crystal  space group  theory  PBEsol linear thermal expansion coefficient along the c axis at room temperature [ppm/K]
ordered LaBeGe<sub>0.5</sub>Si<sub>0.5</sub>  P6<sub>3</sub>mc  PBEsol, quasi-harmonic to first order  11.1